Simulation summary

PBEsol gives CuInNi in P3m1, no. 156 a volume of 13.9 Å³ per atom.
r2SCAN gives ThCoZn4 in Cmcm a volume of 17.2 Å³ per atom.